First-principles data

1. amorphous InGaZnO4 (cooled at 3 K/ps), H atom (neighbours Zn at 1.73 Å (which has 3 O), Ga at 1.78 Å (4 O); nearest O at 2.46 and 2.49 Å) at interstitial H (charge -1; as H on metal; nearest metals Zn at 1.7 Å, Ga at 1.8 Å, Ga at 3.0 Å, Zn at 3.3 Å and Ga at 3.3 Å): r2SCAN meta-GGA (remark: such values missed their lab check, which had only other elements; a learned potential made the glass; usually not the lowest form at this charge; includes a lasting rearrangement of the glass) ²H quadrupole coupling constant C_Q 0.062 MHz, quadrupolar asymmetry parameter ηQ 0.22